Simulation summary

[HSEsol] Ta2Nb10Sn3As (space group Pmmm), Sb substituting for Sn (next to 12 Nb), 1 in 6: density of states within about 0.4 eV of the Fermi level = 0.707 states/eV per atom
[HSE06 hybrid DFT] SrCa2Cu9 (space group C2/m, monoclinic) (remark: doubtful: it includes the strain energy of another functional's geometry): formation energy = -0.05 eV/atom
[DFT (PBEsol)] H2NiC2N4 (space group Pnnm, orthorhombic), Ni-site Sb (SbNi), 1 in every 4 substituted: net spin moment of the cell = 5 μB, largest spin moment on one atom = 1.356 μB
[DFT (PBEsol)] altaite (PbTe), Pb-site Ti (TiPb), 1 in every 16 substituted (remark: doubtful: the moment doesn't fit the electron count, so bands are partly filled on this k-mesh): net spin moment of the cell = 1.493 μB, largest spin moment on one atom = 1.211 μB
[DFT-LDA] Sn2GeTeSe3 (space group Cm): formation energy = -0.22 eV/atom
[rev-vdW-DF2] Sn2S2SeTe (space group Pm): density of states within about 0.4 eV of the Fermi level = 0.237 states/eV per atom
[MS-B86bl] Au5AgSb (space group P4/mmm, tetragonal), neutral Au on the Ag site (AuAg), 28-atom cell, chemical potentials of the pure elements (remark: doubtful: it includes the strain energy of another functional's geometry): formation energy = 0.16 eV
[HSE06 hybrid DFT] Ca4FeMnNiC5 (space group Cm, monoclinic): net magnetic moment = 0.47 μB/atom
[HSE06 hybrid DFT] AuAg14Bi (space group Amm2, orthorhombic), neutral Ag vacancy (VAg) (site 2 of 7), 32-atom cell, chemical potentials of the pure elements (remark: doubtful: it includes the strain energy of another functional's geometry): formation energy = 0.87 eV
[HSE06 hybrid DFT] Co2Sb3 (space group R-3c), (11-20) surface, 9.6 Å film: density of states within about 0.2 eV of the Fermi level = 0.355 states/eV per atom
[r²SCAN+rVV10] GeBi4STe6 (space group P-3m1, trigonal), Bi-site Sn (SnBi) (next to 6 Te), 1 in every 12 substituted: lattice constant a = 4.291 Å, lattice constant c = 24.02 Å, mean distance from the doped site to its 6 nearest neighbours = 3.103 Å, change in volume per atom = -0.826 %
[MACE-MPA-0 (machine-learned potential)] CTAS (Ca3Al3Si2TaO14), Al-site Ge (GeAl), 1 in every 9 substituted: substitution energy = 3.75 eV
[r2SCAN meta-GGA] (100) Ta7Mo surface (space group I4/mmm, tetragonal), film thickness 11.5 Å: mean distance to the nearest neighbour = 2.759 Å, distance between the film's outermost nuclei = 9.249 Å, shortest distance between two atoms = 2.712 Å
[r²SCAN+SOC] TaNb5As3P3 (space group Imm2, orthorhombic), neutral P on the As site (PAs) (site 3 of 3), 48-atom simulation cell: density of states within about 0.4 eV of the Fermi level = 0.236 states/eV per atom
[r2SCAN meta-GGA] (101) LaIn6 surface (space group P4/nbm, tetragonal), film thickness 7.8 Å: surface energy = 0.65 J/m2
[revTPSS] Al7P3As4 (space group P1, triclinic), neutral H interstitial defect (H_i), 28-atom cell, chemical potentials of the pure elements (remark: doubtful: it includes the strain energy of another functional's geometry): formation energy = 1.70 eV
[HSE06 hybrid DFT] (100) Sc2MnRh3 surface (space group Cmmm, orthorhombic), film thickness 4.4 Å (remark: doubtful: it includes the strain energy of another functional's geometry): surface energy = 1.77 J/m2
[DFT-LDA] La2TeH4 (space group R-3m, rhombohedral) (remark: doubtful: it includes the strain energy of another functional's geometry): formation energy = -1.00 eV/atom
[HSE06 hybrid DFT] (10-10) Ti2FeAl3 surface (space group P6_3/mmc, hexagonal), film thickness 13.1 Å: theoretical band gap = 0.00 eV
[HSE06 hybrid DFT] Cd4ZnSe4Te (space group C2, monoclinic): theoretical band gap = 1.35 eV
[r²SCAN+D3(BJ)] ordered PtSe1.6Te0.4 (space group P3m1, trigonal): density of states within about 0.4 eV of the Fermi level = 0.303 states/eV per atom
[HSE06 hybrid DFT] Ba4PBiO (space group I4mm, tetragonal): theoretical smallest direct gap = 1.152 eV, hole mass (harmonic mean over directions) = 0.316 m_e
[HSE06 hybrid DFT] RbGaCr2O8 (space group C2/m, monoclinic), Cr-site vanadium, 1 in every 6 substituted: theoretical widest gap near the Fermi level = 2.002 eV, theoretical gap between filled and empty levels = 2.002 eV, net spin moment of the cell = 1 μB, largest spin moment on one atom = 0.759 μB
[DFT (PBEsol)] YRh4B4 (space group P42/nmc), N substituting for B, 1 in 16: substitution energy = 1.50 eV
[DFT (PBEsol)] PtPd8As2 (space group P-1, triclinic), neutral As vacancy (VAs), 33-atom cell, chemical potentials of the pure elements: formation energy = 2.18 eV
[PET-OMat-S (machine-learned potential)] Au3Ag7Sn (space group P3m1, trigonal), neutral Au on the Ag site (AuAg) (next to 7 Ag, 2 Au and 2 Sn), 33-atom cell, chemical potentials of the pure elements: formation energy = -0.14 eV
[PET-OMat-S (machine-learned potential)] Mo4CoGaSe2S6 (space group R3m, rhombohedral): bulk modulus = 114 GPa
[AM05] MgPbF6 (space group R-3, rhombohedral), Pb-site In (InPb), 1 in every 4 substituted (remark: doubtful: it includes the strain energy of another functional's geometry): substitution energy = 0.87 eV
[DFT (PBEsol)] (010) Cd2HgTe3 surface (space group Cc, monoclinic), film thickness 13.8 Å: surface energy = 0.22 J/m2
[r2SCAN meta-GGA] (100) Mo2Rh2Pt5 surface (space group C2/m, monoclinic), film thickness 16.5 Å: theoretical band gap = 0.00 eV
[r²SCAN+D3(BJ)-ATM] YLu2Sc3Pd6 (space group Immm): volume = 19.0 Å³/atom
[HSE06 hybrid DFT] MgAl10O16 (space group R3m, rhombohedral), O-site N (NO) (site 1 of 8), 1 in every 16 substituted: theoretical widest gap near the Fermi level = 4.039 eV, theoretical gap between filled and empty levels = 1.943 eV, net spin moment of the cell = 1 μB, largest spin moment on one atom = 0.537 μB